First-principles data

Crystal; System; Method; Remark; Result
CO2 adsorbed on O-precovered Rh(211) with 7.5 O atoms per nm²; periodic surface cell of 1.07 square nanometres; r2SCAN+rVV10//rev-vdW-DF2; "the same calculation in rev-vdW-DF2 missed its lab check on clean surfaces; the slab's lower magnetic state isn't used; it binds differently on the clean surface"; weakening of adsorption relative to the clean surface (positive if weaker) 0.64 eV
a-InGaO (In:Ga = 1:2); "Ga atom (bonded to 5 O; 3.60 Å from the defect) at interstitial H (charge -1; as a hydroxyl; nearest metals Ga at 2.4 Å, In at 2.7 Å, Ga at 2.8 Å, Ga at 3.1 Å and Ga at 3.2 Å)"; HSE06 on r2SCAN geometries; "such values missed their lab check; a learned potential made the glass; metals trap two of the electrons, and in HSE06 such forms are almost never as stable as charge +1; includes a lasting rearrangement of the glass"; ⁷¹Ga quadrupolar coupling constant C_Q 6.8 MHz
OH-terminated a-Al2O3, reconstructed, then dosed with HCl at 0.9 nm⁻²; recoil ejection of Cl from the surface, one trajectory with 6.255 eV imparted along the outward normal to Cl lying 0.34 Å below the uppermost atom and held to the surface by 1 Cl-Al bond, 1.11 nm² surface cell at 0 K; r2SCAN molecular dynamics; a learned potential made the glass; "peak magnitude of the restoring force acting on the Cl recoil 2.23 eV/Å; vertical rise Δz of Cl at maximum force 0.66 angstrom; angle between the flight direction and the surface normal as the Cl comes clear 1 degrees; lateral kinetic energy of the Cl atom as it clears the surface 0.00 eV; kinetic energy E_k of the slab as the chlorine atom comes free of the surface 0.28 eV; max. displacement in the slab as the Cl gets clear 0.37 angstrom"
pristine NiO(100) surface; "etch step *OH + *OH → *O + H2O(g) (H2O forming from OH and a neighbouring OH; once the site has reacted with 2 HBr), in-plane supercell area: 1.38 nm2"; r2SCAN+rVV10; "not checked against measurements; a higher saddle may lie on the way; includes a rearrangement after desorption; no Hubbard U; the initial surface may have a lower form"; E_a,overall (largest rise from any state to a later one, incl. desorption) 1.62 eV